Simulation summary

With r²SCAN+rVV10, we obtain for ScAs (100) grown on HfSiO₄ (101) (remark: this method failed a lab check: work of separation) a work of separation W_sep of 1.05 J m-2.
With r²SCAN+rVV10, we obtain for Ag (111) grown on cubic ZnS (110), fit 3 (remark: this method failed a lab check: work of separation) a work of separation W_sep of 0.790 J m-2.
Calculations on Hf on a Cd₂SeTe (001) substrate with r2SCAN yield an interfacial energy γ of -0.313 J m-2.
With r²SCAN+rVV10 with HSE06 band edges, we obtain for a WSTe/WS₂ van der Waals heterostructure (remark: this method failed a lab check: barrier for holes) a valence band offset (WS₂ relative to WSTe) of -1.17 eV.
Calculations on monoclinic Ga₂O₃ (100) covered by InP (110), fit 2 with r²SCAN+rVV10 with HSE06 band edges yield a valence band offset (InP relative to Ga₂O₃) of 2.28 eV and a conduction band offset (InP relative to Ga₂O₃) of -0.501 eV.
With r2SCAN, we obtain for CuScSe₂ (C2/m) an enthalpy of formation of -1.29 eV atom⁻¹.
Calculations on Ru₃Rh/a-ZrO₂ with r2SCAN (remark: a learned potential made the glass) yield a workfunction of the detached gate metal of 4.59 eV and an unrelaxed work of separation of 1.87 J m-2.
With r²SCAN+rVV10, we obtain for Zr₅Te₄ (110) grown on TaP (101) a work of separation W_sep of 1.55 J m-2, a shortest interatomic distance across the interface of 2.62 Å and a work function of Zr₅Te₄ minus that of TaP of -1.12 eV.
Calculations on BP (110) grown on SrMg₂As₂ (101̄1) with r²SCAN+rVV10 yield a work of separation W_sep of 0.525 J m-2, a shortest interatomic distance across the interface of 2.63 Å and an interface dipole potential step ΔV of 1.18 eV.
With HSE06 + SOC, we obtain for the interface of Zn₀.₀₆₂₅Cd₀.₄₃₇₅Mg₀.₅Se with CdMgTe (Cd content 37.5%) grown on Zn₀.₆₈₇₅Cd₀.₃₁₂₅Te(110) a conduction band offset (Cd₀.₃₇₅Mg₀.₆₂₅Te relative to Zn₀.₀₆₂₅Cd₀.₄₃₇₅Mg₀.₅Se) of 0.929 eV, a valence band offset (Zn₀.₀₆₂₅Cd₀.₄₃₇₅Mg₀.₅Se relative to Cd₀.₃₇₅Mg₀.₆₂₅Te) of -0.772 eV, a calculated bandgap of Zn₀.₀₆₂₅Cd₀.₄₃₇₅Mg₀.₅Se of 2.00 eV and a calculated bandgap of Cd₀.₃₇₅Mg₀.₆₂₅Te of 2.15 eV.
Calculations on SrGeTeO₆ (0001) grown on WSe₂ (0001) with r²SCAN+rVV10 yield a work of separation W_sep of 0.309 J m-2, a shortest interatomic distance across the interface of 3.15 Å and an interface dipole potential step ΔV of -0.409 eV.
With r²SCAN+rVV10, we obtain for NbPd₃ (101) grown on Ti₅Si₃ (101̄1) a work of separation W_sep of 4.29 J m-2, a shortest interatomic distance across the interface of 2.37 Å and a work function of NbPd₃ minus that of Ti₅Si₃ of 1.01 eV.
Calculations on HfB₂ (0001)/BaMg₂Sb₂ (0001) with r²SCAN+rVV10 with HSE06 band edges (remark: this method failed a lab check: a barrier's change between two metals on one substrate) yield an n-type Schottky barrier of 0.0140 eV and a p-type Schottky barrier of 1.15 eV.
With HSE06 with r²SCAN's spin-orbit shift, we obtain for MoS2 on ZrNCl a calculated bandgap of ZrNCl of 2.88 eV and a calculated bandgap of MoS₂ of 2.07 eV.
With HSE06 + SOC, we obtain for the interface of AlGaN (Al content 43.75%) with AlN grown on GaN(0001) a conduction band offset (AlN relative to Al₀.₄₃₇₅Ga₀.₅₆₂₅N) of 0.864 eV, a calculated bandgap of Al₀.₄₃₇₅Ga₀.₅₆₂₅N of 4.00 eV and a calculated bandgap of AlN of 5.08 eV.
Calculations on cubic CdSe (110) covered by AgInSe₂ (110) with r²SCAN+rVV10 with HSE06 band edges yield a valence band offset (AgInSe₂ relative to CdSe) of 0.352 eV and a conduction band offset (AgInSe₂ relative to CdSe) of -0.155 eV.